{"compound": "W7Ti", "space_group": "P4/mmm, tetragonal", "method": "r²SCAN", "density ρ [g/cm^3]": 17.50, "formation energy ΔE_cp relative to the most competing phases [meV atom⁻¹]": 0, "cohesive energy E_c [eV atom⁻¹]": 7.62, "DOS at E_F [per eV per atom]": 0.35}
{"compound": "TeSe4I (5 1 -3) surface", "space_group": "C2/m, monoclinic", "method": "r2SCAN+rVV10", "remark": "perhaps lowered by a distortion", "surface energy per unit area [J/m²]": 0.22}